When Cd7Se3Te4 (space group R3m) (+3.6% shear strain between [1-100] and [0001]) is calculated with HSE, the calculated energy band gap is 1.01 eV.
When trigonal ordered HgSe0.8Te0.2 (space group No. 156) is calculated with optB88-vdW, the calculated energy band gap is 0.00 eV.
We ran HSE on monoclinic Ti6CSe2 (space group No. 12) and found that its calculated energy band gap is 0.00 eV.
When In2ScAl5N8 (space group Cm) is calculated with evGW0@r²SCAN, the calculated energy band gap is 3.44 eV.